## hafnium dioxide [P42/nmc, no. 137], (100) surface plane, 9.0 Å thick film
HSE06@PBE results
calculated band gap: 4.73 eV
expt.: bulk HfO2 (phase not stated): band gap 5.65 eV (indirect)